First-principles data

1. trigonal NbW$_3$S$_2$Se$_6$ [P3m1, trigonal], +3.6% equibiaxial strain in (0001), other strain components zero: r2SCAN+D3(BJ) density of states within about 0.4 eV of the Fermi level 0.217 states/eV per atom, energy relative to the unstrained cell 38.71 meV/atom, mean in-plane stress, positive in tension 7.974 GPa
2. NbSiC2 [P3m1]: AM05 density of states within about 0.4 eV of the Fermi level 0.292 states/eV per atom
3. B2 MgSc [Pm$\bar{3}$m, cubic], CsCl-type before relaxation: r2SCAN meta-GGA density of states within about 0.4 eV of the Fermi level 0.975 states/eV per atom
4. monoclinic Pt$_3$CoSi$_4$ [P2$_1$/m, monoclinic], under biaxial strain of +2% in the (010) plane: DFT-LDA density of states within about 0.4 eV of the Fermi level 0.266 states/eV per atom, energy relative to the unstrained cell 8.761 meV/atom, mean in-plane stress, positive in tension 4.705 GPa
5. NbWMo2Se8 [P3m1], -2% biaxial strain in the (0001) plane: GFN1-xTB (tight binding) density of states within about 0.4 eV of the Fermi level 0.290 states/eV per atom, energy relative to the unstrained cell 7.542 meV/atom, mean in-plane stress, positive in tension -3.302 GPa
6. InBiTe [P3m1]: GGA-PBEsol density of states within about 0.4 eV of the Fermi level 0.528 states/eV per atom
7. monoclinic Ti$_4$CN [P2/c, monoclinic]: LAK density of states within about 0.4 eV of the Fermi level 0.500 states/eV per atom
8. trigonal Nb$_5$MoC$_3$N$_3$ [P3m1, trigonal]: GGA-PBEsol density of states within about 0.4 eV of the Fermi level 0.433 states/eV per atom
9. Hf7ZrC8 [C2/m]: optB86b-vdW density of states within about 0.4 eV of the Fermi level 0.144 states/eV per atom
10. orthorhombic MoFeNi$_2$ [Pmmm, orthorhombic], under biaxial strain of +3% in the (001) plane: GGA-PBEsol density of states within about 0.4 eV of the Fermi level 1.018 states/eV per atom, largest spin moment on one atom 2.292 μB, energy relative to the unstrained cell 29.08 meV/atom, mean in-plane stress, positive in tension 12.96 GPa
11. TaWMo2Se8 [Pmm2], +3.38% shear strain between [100] and [001]: PW91 (remark: doubtful) density of states within about 0.4 eV of the Fermi level 0.277 states/eV per atom
12. monoclinic ZrTi$_5$N$_6$ [C2/m, monoclinic], +2% equibiaxial strain in (001), other strain components zero: LAK density of states within about 0.4 eV of the Fermi level 0.434 states/eV per atom